Al2CuTi6 [#189] / PET-MAD-S 1.6 (machine-learned potential) / elastic stiffness c44 64.74 GPa / highest Gamma-point phonon wavenumber of the calculated cell 377.2 1/cm / Poisson's ratio (Voigt–Reuss–Hill average) 0.278 / longitudinal wave speed cL in a polycrystal 6.496 km s⁻¹ / polycrystalline transverse sound velocity 3.603 km s⁻¹ / elastic Debye temperature θD 470.0 K
Ni5CoFe5Mn [#99], Cu at the Ni position (site 2 of 5), 20% Cu substitution / PBEsol+DMFT / long-time d-shell moment in the paramagnet (maximum over sites) 2.080 Bohr magnetons / largest instantaneous d-electron local moment 2.495 Bohr magnetons
Pd2Sr3Ge4 [#12] / MACE-MPA-0 (machine-learned potential) / volume 25.2 Å^3/atom
Pd3HfTe7Se [#156], S at the Te position (site 2 of 7), 1-in-21 replacement / SOGGA / density of states within about 0.4 eV of the Fermi energy 0.444 states/eV per atom
(100) Al2InNP2 surface [#119], 9.4 Å thick layer / r²SCAN+SOC / electron affinity (EA) 4.10 eV
Pt4La4Sr [#87] / DFT-PBEsol / density of states within about 0.2 eV of the Fermi energy 0.606 states/eV per atom / isotropic shear modulus μ (Hill approximation) 20.97 GPa / polycrystalline Young's modulus (Hill) 55.65 GPa / elastic stiffness c11 84.20 GPa / elastic stiffness c12 33.59 GPa / elastic stiffness c13 32.16 GPa
Rb2NaCrF6 [Fm-3m] / DFT-HSE06 / calculated max. energy gap near EF 5.848 eV / calculated electronic gap between occupied and empty levels 5.848 eV / largest local spin magnetic moment μ_spin 2.584 Bohr magnetons
Ni2CoWSi5 [#156] / DFT-PBEsol / volume 13.3 Å^3/atom
AlB7Sb8 [#44] / LAK / orientationally averaged effective hole mass (harmonic average) 0.249 m_e
Al10CuCoW4 [#123] / DFT-HSE06 / heat of formation -0.18 eV/atom
ZrGeSeTe3 [#36] / r²SCAN+D3(BJ)-ATM / calculated bandgap 0.73 eV
Cu3Co2Hf3 [#157], Rh at the Co position, 1-in-6 replacement / DFT-r2SCAN / density of states within about 0.4 eV of the Fermi energy 0.696 states/eV per atom
Ga2Mo2C [#194], Ir at the Mo position, 1-in-16 replacement / DFT-PBEsol (remark: doubtful) / ΔE_sub 1.18 eV
Sn2Rh [#140], Ir at the Rh position, 1-in-8 replacement / N12 / ΔE_sub 0.53 eV
Mn4LaSe8 [#166], neutral vacant Mn site (site 2 of 2), 26-atom host supercell / DFT-PBEsol / density of states within about 0.4 eV of the Fermi energy 0.658 states/eV per atom / spin polarisation near the Fermi level -21.11 % / total magnetic moment per cell 16.81 Bohr magnetons / largest local spin magnetic moment μ_spin 2.581 Bohr magnetons
Ni2TaTe2 [#62], nanosheet, 2-layer stack / PBEsol+DMFT / long-time d-shell moment in the paramagnet (maximum over sites) 0.066 Bohr magnetons / largest instantaneous d-electron local moment 1.015 Bohr magnetons / ratio of the quasiparticle effective mass to the band mass 1.179
Zr4N4At3I [Fmm2] / rev-vdW-DF2 / ZrNAt–ZrNI mixing energy (Pmmn endmembers as reference) -0.041 meV atom⁻¹
(110) IrKCs2F6 surface [#225], 6.4 Å thick layer / r²SCAN+SOC / calculated direct gap Eg,dir 2.437 eV
ordered Cs0.5Rb1.5Te0.5S0.5Se2 [#8] / MS0 / heat of formation -0.93 eV/atom
(010) Al2GaCuRh2Hf3 surface [#38], 18.5 Å thick layer / DFT-PBEsol (remark: doubtful) / density of states within about 0.2 eV of the Fermi energy 0.485 states/eV per atom
Fe12B5Si [#71], neutral vacant Fe site (3-fold site), 36-atom host supercell / DFT-r2SCAN / density of states within about 0.4 eV of the Fermi energy 0.562 states/eV per atom / spin polarisation near the Fermi level -34.70 % / total magnetic moment per cell 52.14 Bohr magnetons / largest local spin magnetic moment μ_spin 2.720 Bohr magnetons
Zn4Al [R-3m], (0001) surface, 10.9 Å film / DFT-r2SCAN / mean NN distance 2.757 Å / film thickness t from the outermost nuclear positions 8.968 Å / shortest interatomic distance 2.757 Å
Pt6Ge3Si [Amm2], (010) surface, 7.0 Å film / HSE03 (remark: doubtful: it includes the strain energy of another functional's geometry) / surface energy γ 1.19 J/m²
(110) Cu2SiS3 surface [#36], 5.4 Å thick layer / DFT-PBEsol / electron affinity (EA) 4.64 eV